DFT-r2SCAN gives InGaZnO4 (R3m) with Ta on 11.1% of the Zn sites (1.4×10²¹ cm⁻³) (crystal with Ga and Zn in separate layers, periodic array of neutral dopants, at the undoped r2SCAN lattice, site symmetry m) (remark: not checked against measurements; the cell's shape limits the site symmetry; another form is close in energy, and other methods may prefer it) an average Ta nearest-neighbor distance of 2.012 angstrom, a minimum nearest-neighbour distance of Ta of 1.892 angstrom, a longest bond length around Ta of 2.223 angstrom, a displacement of the Ta atom from its ideal lattice site of 0.14 angstrom and an average bond length of the replaced host atom before doping of 1.987 angstrom.